First-principles data

When rock-salt thorium mononitride(001) (15.4 Å thick) is calculated with r2SCAN+SOC, the workfunction is 2.31 eV. As measured, ThN (Fm-3m) has a work function of 3.1 eV.
We ran PET-OMAD-S (machine-learned potential) on Hf<sub>3</sub>N in No. 167 and found that its average volume per atom is 16.9 Å³ per atom.
We ran r2SCAN on the Zn<sub>Cu</sub> defect in RuCu<sub>3</sub>Al<sub>8</sub> in No. 221 (substitution level 1/6) and found that its lattice parameter a is 5.798 angstrom, its mean distance between the dopant and its 8 nearest neighbours is 2.576 angstrom and its change in average atomic volume is 1.025 %.
When Pt<sub>3</sub>Ni<sub>2</sub>Au(110) in No. 123 (5.8 Å thick) is calculated with PBEsol+DMFT, the largest long-lived d-shell local moment in the paramagnetic state is 0.555 Bohr magnetons, the maximum equal-time d-shell moment is 1.078 Bohr magnetons and the QP mass enhancement is 1.832.